{"compound": "In2TeSe", "system": "sheet, uniaxially strained in-plane by +2%, normal to a shortest lattice vector, remaining dimensions unchanged", "method": "SevenNet-l3i5 (machine-learned potential)", "energy relative to the unstrained cell [meV/atom]": 1.800, "uniaxial stress, positive in tension [N/m]": 0.746}